crystal	system	method	remark	result
wurtzite GaN co-doped with Sr (8.33% of cation sites) and Sn (8.33% of cation sites)	cell and ions relaxed to zero stress, one Ga₄₀Sr₄Sn₄N₄₈ SQS cell, single ferroelectric domain	r²SCAN+rVV10	not checked against measurements	piezoelectric tensor component e33 0.79 C m⁻²; piezoelectric tensor component e31 -0.42 C m⁻²; piezoelectric tensor component e15 -0.36 C m⁻²; e31,f -0.67 C m⁻²
wurtzite GaN co-doped with Li (8.33% of cation sites) and Zr (16.7% of cation sites)	cell and ions relaxed to zero stress, one Ga₃₆Zr₈Li₄N₄₈ SQS cell, single ferroelectric domain	hybrid DFT (HSE06)	not checked against measurements	piezoelectric tensor component e33 1.68 C m⁻²; piezoelectric tensor component e31 -0.39 C m⁻²; piezoelectric tensor component e15 -0.28 C m⁻²; e31,f -1.09 C m⁻²
polar orthorhombic (Pca21) ZrO2 with Sr on 3.12% of the cation sites, compensating vacancies on 1.56% of the O sites and uncompensated vacancies on 3.12% of the O sites	stress-free, one quasi-random Zr31SrO61 cell, single domain, axis 1 the long one and 3 along the polarization as counted from fluorite	DFT (r2SCAN)	not checked against measurements	piezoelectric tensor component e33 -1.61 C m⁻²; piezoelectric tensor component e31 -1.38 C m⁻²; piezoelectric tensor component e32 -1.71 C m⁻²; piezoelectric tensor component e15 -0.21 C m⁻²; piezoelectric tensor component e24 0.66 C m⁻²
polar orthorhombic (Pca21) ZrO2 with Nd on 6.25% of the cation sites and compensating vacancies on 1.56% of the O sites	(001) film at -2% biaxial strain, one quasi-random Zr30Nd2O63 cell, single domain, axis 1 the long one and 3 along the polarization as counted from fluorite	DFT (r2SCAN)	not checked against measurements	piezoelectric tensor component e33 -0.95 C m⁻²; piezoelectric tensor component e31 -0.90 C m⁻²; piezoelectric tensor component e32 -2.04 C m⁻²; piezoelectric tensor component e15 -0.07 C m⁻²; piezoelectric tensor component e24 0.84 C m⁻²